Calculated properties

- AlC₂GeNb₄ [P6̄m2]: r2SCAN meta-GGA permittivity at 633 nm (ε1) 3.4, permittivity at 633 nm (ε2) 17
- FO₃VZn [P2₁/m]: r2SCAN meta-GGA hole mass (at 4° from [10−1]) 2.1 m_e, hole mass (along b) 3.4 m_e, hole mass (along [101]) 9.5 m_e
- Ba₂ZnGa intermetallic [P2₁/m]: r2SCAN meta-GGA log moment slope with log volume 4.41, hydrostatic bulk modulus 24.6 GPa
- ordered Cs₀.₂₅K₀.₇₅ZnCl₃ [R32]: r2SCAN+rVV10 quadrupole coupling size (K) 0.192 MHz, highest NQR line (K) 0.111 MHz
- Au3SnSb2 [I4/mmm]: r2SCAN meta-GGA energy of formation -0.06 eV per atom
- BaCa₂ZnSe₄ (barium calcium zinc selenide) [Cmcm]: r2SCAN+rVV10 elastic constant (C44) 14.3 GPa, elastic constant (C55) 27.7 GPa, elastic constant (C66) 39.2 GPa
- NiRh₄Ga₅ intermetallic [P4/mmm]: r2SCAN meta-GGA plasma frequency 4.47 eV, rms Fermi velocity 4.91 ×10⁵ m/s, resistivity times mean free path 15.5 ×10⁻¹⁶ Ω m², lowest plasma frequency 3.61 eV, highest plasma frequency 4.85 eV, resistivity times mean free path along best axis 13.3 ×10⁻¹⁶ Ω m²
- Sr2GaSn3 [Cm]: r2SCAN meta-GGA states at the Fermi level per eV per atom of its element (Sr 4d) 0.31, states at the Fermi level per eV per atom of its element (Ga 4s) 0.028, states at the Fermi level per eV per atom of its element (Ga 4p) 0.088, states at the Fermi level per eV per atom of its element (Sn 5s) 0.048, states at the Fermi level per eV per atom of its element (Sn 5p) 0.39
- HfSnBi intermetallic [P4/nmm]: r2SCAN+rVV10 elastic constant (C11) 153 GPa, elastic constant (C12) 76.1 GPa, elastic constant (C13) 48.9 GPa, elastic constant (C33) 177 GPa, elastic constant (C44) 48.2 GPa, elastic constant (C66) 89.8 GPa
- AsLa₄Se₂Te [P2/m]: r2SCAN+rVV10 states at the Fermi level per eV per atom of its element (La 5d) 0.67, states at the Fermi level per eV per atom of its element (La 4f) 0.14, states at the Fermi level per eV per atom of its element (As 4s) 0.002, states at the Fermi level per eV per atom of its element (As 4p) 0.069, states at the Fermi level per eV per atom of its element (Te 5s) 0.001, states at the Fermi level per eV per atom of its element (Te 5p) 0.068
- Ta2PtSe4S2 [C2/m]: r2SCAN+rVV10 band centre from the Fermi level (filled shells, S 3p) -3.58 eV
- SrBiUO₂ (strontium bismuth uranium oxide) [I4mm]: r2SCAN meta-GGA magnetisation 0.20 T, spin polarisation at Fermi level 52 %